When a Cd dopant on a Ga site next to interstitial H (Cd$_\text{Ga}$–H$_\text{i}$) in zinc-blende gallium(III) phosphide in F$\bar{4}$3m, No. 216 (charge -1, spin 1/2, about C3v symmetry, nucleus: P with 1 H at 1.51 Å, 3 Ga at 2.35 to 2.36 Å and 1 Cd at 2.68 Å, 1.51 Å from the atom with the most spin) is calculated with PBEsol on HSE06 geometries (remark: this charge is never the stable one; the isotropic part lacks core polarization; in a test radical the isotropic part was over 25% off the all-electron value), the isotropic component of the phosphorus-31 hyperfine tensor is -11.3 MHz and the ³¹P anisotropic hyperfine coupling constant b (A∥ = a + 2b) is 10.9 MHz.